Simulation summary

According to r²SCAN, a phosphorus interstitial defect in Al1 Mo3 (No. 223) (most stable site, P next to 3 Mo and 2 Al, host Mo displaced off the lattice sites) has an energy quantum of the softest of the three localised phosphorus vibrations with the host held fixed of 37 meV, an energy quantum of the second-highest of the three localised phosphorus vibrations with the host held fixed of 40 meV and a highest P vibrational frequency ħω in the rigid-lattice approximation of 73 meV.
At the DD-PBE0 on HSE06 geometries level, an arsenic-on-silicon substitution next to a gallium-on-silicon substitution in low quartz (SiO$_2$) (charge +1, spin 1/2, about C1 symmetry, nucleus: O with 2 Si at 1.59 to 1.63 Å, 2.55 Å from the atom with the most spin) (remark: HSE06, which gave the structure, may spread the hole too far) shows an isotropic ¹⁷O HFCC of -10.9 MHz, an anisotropic ¹⁷O hyperfine coupling constant b (A∥ = a + 2b) of -6.97 MHz, a ¹⁷O quadrupolar coupling constant C$_Q$ of -5.27 MHz and an integrated spin magnetization in the atom's Voronoi volume of 0.034 electrons.
At the HSE06 on r²SCAN+rVV10 geometries level, antipolar o-Hf$_{0.5}$Zr$_{0.5}$O$_2$ (Pbca) with Ti substituted at 12.5% of the cation sites (clamped to the polar phase's (001) plane at +2% biaxial strain, in its own lowest orientation, one quasi-random Hf14Zr14Ti4O64 cell) (remark: not checked against measurements) shows an energy referenced to the polar Pca21 film of 17.6 meV per formula unit.
At the HSE06 on r²SCAN geometries level, AlAs (F-43m) with 6.25% of the Al atoms replaced by Mg (1.4×10²¹ cm⁻³) (periodic array of neutral dopants, at the undoped r2SCAN lattice, no spin-orbit coupling) (remark: not checked against measurements) shows a scattering potential of the dopant for valence band holes (product of cell volume and r.m.s. matrix element, wave vector change 0.78 Å⁻¹, 0.18 eV from the band edge) of 71 eV Å³.
At the B3LYP-D4/C-PCM level, the intermediate in the aqueous cleavage of the Sn-O bond of Sn(CH3)2(OH)-OSn(OH)2CH3 (a cluster model of a tin-oxo resist) by HF with H3O⁺ (3 further explicit waters, etchant at 1 mol/L, its parts already together, a path on which the metal first binds the new group; at this point: with the bond whole and a new group other than water on the metal) shows a length of the Sn–O bond to the leaving group of 2.100 Å, a Sn–F distance to the incoming group of 2.100 Å and a ∠(new ligand–central atom–leaving group) of 86 deg.
According to HSE06 on r²SCAN+rVV10 geometries, ZrO$_2$:(La,Nb) in the polar Pca2₁ phase, on 6.25% and 6.25% of cation sites respectively ((001) film at -2% biaxial strain, one quasi-random Zr28La2Nb2O64 cell, lowest unconstrained path found for polarization reversal in 32 formula units) has a calculated energy band gap (at the transition state) of 4.67 eV.
At the BEEF-vdW on rescaled rev-vdW-DF2 geometries level, outward diffusion of N at the stepped Rh(211) surface (1.4 N atoms/nm², from its most stable site up to 2.15 Å deep to that on the surface) (remark: the same calculation in rev-vdW-DF2 missed its lab check) shows a zero-point-exclusive overall barrier height of 0.21 eV.
According to r²SCAN-D4//ωB97X-D3(BJ), the gas-phase protolysis Co(EtCp)2 + HI → Co(EtCp)I + EtCpH (EtCpH: 1-ethylcyclopentadiene) (remark: the same calculation in ωB97M-V missed its lab check on transition metals' reaction enthalpies) has a reaction enthalpy ΔH$_r$ (298 K) of 25.6 kJ/mol.
According to HSE06, Pt on La's site in rhombohedral LaAlO3 (R-3c) has a luminescence band width at room temperature for capture of an electron by the defect with charge 0 of 0.76 eV.
At the r²SCAN level, N bound to the V vacancy in Si2 V1 (No. 180) (N next to 4 Si) shows an energy quantum of the softest of the three localised nitrogen vibrations with the host held fixed of 44 meV, an energy quantum of the second-highest of the three localised nitrogen vibrations with the host held fixed of 54 meV and a highest N vibrational frequency ħω in the rigid-lattice approximation of 77 meV.
According to r²SCAN, Mn at the Mo(110)/N-terminated wurtzite AlN(000$\bar{1}$) coincidence interface (one solute atom per 0.84 nm², matched at 6:5 surface cells, rotated by 19.5°, AlN strained by 1.4% and -0.6%) (remark: not checked against measurements; an idealized interface, with no sites tried inside the AlN; includes a transfer of charge that parted faces wouldn't have) has a free-surface segregation energy of a solute from a substitutional site in bulk Mo to the AlN fracture surface (negative if bound) of -2.97 eV.
According to r²SCAN, interstitial Cu at the threading screw (c-type) dislocation in Ga1 N1 (No. 186) (Burgers vector [0001], line along [0001], lowest core structure found, one defect per 10.4 Å of line) (remark: this method missed its lab check in Si) has a defect–dislocation binding energy at E$_F$ = E$_V$ + 1.02 eV, positive for attraction of 3.39 eV and a defect–dislocation binding energy at E$_F$ = E$_V$ + 2.25 eV, positive for attraction of 4.40 eV.